First-principles data

The reaction MoCl5 → MoCl4* + Cl* at a full inhibitor layer of butanethiol (bound by BuSH + OH* → C4H9S* + H2O; 3.3 per nm²) on amorphous HfO2 with 6.7 OH/nm² (1.19 nm² surface unit cell, gas-phase pressure of 10 Pa) was studied in transition-state theory on optB88-vdW//r2SCAN+rVV10 (remark: not checked against measurements; from a constrained structure, not a true saddle; one patch of a glass that a learned potential made; with estimated vibrations), where its log10 of the rate constant from the adsorbed state in s⁻¹ at 400 °C equals 3.5.
The reaction O-H* + AlMe2(OiPr) → O-AlMe2* + iPrOH (AlMe2(OiPr) = isopropoxodimethylaluminium) at a full inhibitor layer of bis(dimethylamino)dimethylsilane (bound by SiMe2(NMe2)2 + H* → SiC4H12N* + C2H7N; 1.8 per nm²) on amorphous Al2O3 with 7.2 OH/nm² (1.11 nm² surface unit cell, gas-phase pressure of 10 Pa) was studied in transition-state theory on HSE06-D3(BJ)//r2SCAN+rVV10 (remark: not checked against measurements; one patch of a glass that a learned potential made; the slab has a lower form; with estimated vibrations), where its log10 of the rate constant from the adsorbed state in s⁻¹ at 250 °C equals 0.1.
The reaction O-H* + MoOF4 → O-MoOF3* + HF at a full inhibitor layer of acetic acid (bound by AcOH + OH* → C2H3O2* + H2O; 3.4 per nm²) on amorphous SiO2 with 4.1 OH/nm² (1.45 nm² surface unit cell, gas-phase pressure of 10 Pa) was studied in transition-state theory on HSE06-D3(BJ)//r2SCAN+rVV10 (remark: not checked against measurements; one patch of a glass that a learned potential made; the slab has a lower form; with estimated vibrations), where its log10 of the rate constant from the adsorbed state in s⁻¹ at 400 °C equals -1.4.
Within transition-state theory on ωB97M-V//r2SCAN+rVV10, the reaction Ru(C6H6)(chd·H)* + H2 → RuH(C6H6)(chd·H)* + H* (with that H on an atom that held the fragment) on amorphous Si3N4 with 4.3 NH2 and 4.3 NH per nm², carrying the product of N-H* + Ru(C6H6)(chd) → N-Ru(C6H6)(chd·H)* (1.16 nm² surface unit cell, gas-phase pressure of 10 Pa) (remark: not checked against measurements; a lower path may exist; its edge-sharing tetrahedra may be unusually reactive; one patch of a glass that a learned potential made; the precursor's own reaction is doubtful; the slab has a lower form; with estimated vibrations) is found to have a log10 of the rate constant from the adsorbed state in s⁻¹ at 250 °C of 6.8.